DFT results

CH2C(O)CHC(CH)O* → CH2C(O)CHC(C)O* + H* on Ru(0001) | harmonic transition-state theory on rev-vdW-DF2 (remark: this method missed its lab check on barriers) | base-10 logarithm of the forward reaction rate constant in s⁻¹ at 200 °C 9.4 | base-10 logarithm of the forward reaction rate constant in s⁻¹ at 300 °C 10.1 | base-10 logarithm of the forward reaction rate constant in s⁻¹ at 400 °C 10.5 | log10 of the reverse reaction rate per site in s⁻¹ at unit coverages and 300 °C 7.6
MoBr4/Al(CH3)3 thermal ALD process for Mo on Mo(110), doses: 10 Pa for 2 s then 100 Pa for 10 s, with 5 s purges | a mean-field microkinetic model on RPBE//rev-vdW-DF2 (worse than guessing on published processes) (remark: this model missed its lab check; saturation is unsure, as dense layers rebuild the surface; no growth of Mo, with solid C favoured; that may be false, as this functional puts deposition too far uphill) | net GPC (Mo, 100 °C) 0.00 atoms/nm² | net GPC (Mo, 200 °C) 0.00 atoms/nm² | net GPC (Mo, 300 °C) 0.00 atoms/nm² | net GPC (Mo, 400 °C) 0.00 atoms/nm²
In adatom defect in free-standing monolayer MoSe2 (2H phase) | rev-vdW-DF2 (remark: not checked against measurements) | binding energy of the free neutral atom to the sheet (positive if bound) 1.17 eV
amorphous SiO2 with 4.1 × 10¹⁴ F atoms/cm², etch step (*O)2SiF2 + HF(g) → (*O)SiF3 + *OH (HF breaking the Si-O back bond), Si site with initial bond lengths Si-F 1.56, 1.58 Å and Si-O 1.60, 1.61 Å, breaking the 1.61 Å bond, 1.45 nm² cell | HSE06-D3(BJ)//r²SCAN+rVV10 with a CCSD(T) cluster correction (remark: not checked against measurements; one patch of a glass that a learned potential made; one site of one small amorphous model; the surface is metastable, as it has a lower form) | ΔE_ads prior to reaction (< 0 when bound) -0.21 eV | ΔE (separated reactants → product) -0.31 eV
vapor-phase conversion of HfI4 and CH3 into HfI3 and CH3I by an abstraction mechanism | transition-state theory with Eckart tunneling on r²SCAN-D4//ωB97X-D3(BJ) (remark: not checked against measurements; in ωB97M-V at 300 °C it's limited by the products' separation, so only an upper bound; part of the path wasn't followed, so the barrier may be higher; strong spin-orbit coupling is left out) | log10(k_∞/cm³ molecule⁻¹ s⁻¹) at 100 °C -25.9 | log10(k_∞/cm³ molecule⁻¹ s⁻¹) at 200 °C -22.1 | log10(k_∞/cm³ molecule⁻¹ s⁻¹) at 300 °C -19.6 | log10(k_∞/cm³ molecule⁻¹ s⁻¹) at 400 °C -17.8
third transition state in the aqueous cleavage of the Al-N bond of Al(OH)2(H2O)-NHAl(OH)2(H2O) (a cluster model of AlN) by H2O2 (keeping its O-O bond), 3 further explicit waters, etchant at 1 mol/L, a path on which the metal first binds the new group; at this point: Al-N breaks and H transfer | ωB97M-V/SMD//B3LYP-D4 | bond order (Wiberg) of the Al–N linkage to the departing fragment 0.10 | IAO charge on the central Al atom 1.51 e | IAO partial charge of the leaving nitrogen atom -1.08 e
gallium(III) phosphide, Ga vacancy defect, charge -1, spin 1, about C3v symmetry, nucleus: Ga with 4 P at 2.36 to 2.37 Å, 4.58 Å from the atom with the most spin, mean of 6 alike | PBEsol on HSE06 geometries (remark: the isotropic part lacks core polarization) | A_iso(⁶⁹Ga) -4.00 MHz | Ga-69 dipolar hyperfine constant A_dip (A∥ = A_iso + 2A_dip) -0.13 MHz
distorted, bare (100) slab of cubic TaN, reacted H2O2 (split into 2 × OH (on Ta)), θ = 0.65 nm⁻² | r²SCAN on r²SCAN+rVV10 geometries (remark: the thin slab distorts; the surface is metastable, as it has a lower form; other products may be lower) | adsorbate-modified work function 3.52 eV